Computed values

- monoclinic rubidium tungstate (space group C2/m, no. 12): HSE calculated bandgap energy 6.3 eV
- orthorhombic TiBaGeSi2O9 (space group Ama2, no. 40): r²SCAN net spin moment 0.0 Bohr magnetons per atom